Simulation summary

We ran HSE06 on r2SCAN geometries on a Ga atom (bonded to 5 O; to 6 O without the defect; 2.31 Å from the defect) at an O vacancy (charge 0; the missing O was bonded to 1 In and 3 Ga; nearest metals Ga at 1.8 Å, Ga at 2.3 Å, Ga at 2.3 Å, In at 2.4 Å and Ga at 3.6 Å) in amorphous InGaZnO4 (remark: such values missed their lab check; a learned potential made the glass; it may ionize in a larger cell) and found that its ⁷¹Ga QCC (C_Q) is 16.9 MHz.